DFT results

hexagonal-diamond Ge (P63/mmc), (10-10) surface, 13.8 Å film, hydrogen-capped by LAK -> electron affinity 3.35 eV
Hf2TiSnS8 (Pm), sheet, 2 layers by PBE+D3(BJ) (remark: doubtful) -> electron affinity 5.83 eV
Al3Sb2P(100) (Cmc21, #36), 12.5 Å film by PBE -> electron affinity 3.91 eV
CdCl2-type CoCl2 (R-3m), sheet, 2 layers by HSE06 (remark: doubtful: the differences between the cells may be largely numerical noise or rounding) -> electron affinity 4.01 eV
BiSbSTe2 (R3m, #160), 2D slab, 3 layers by optB88-vdW (remark: doubtful) -> electron affinity 4.17 eV
Al4PAs3 (Cm), (010) surface, 9.9 Å film by PBE0@PBE -> electron affinity 3.27 eV
AlNbO4(010) (Cmmm, #65), 12.9 Å film by LDA -> electron affinity 5.82 eV
WMo2S6 (Cm, #8), 2D slab, 2 layers by PBEsol (remark: doubtful) -> electron affinity 4.34 eV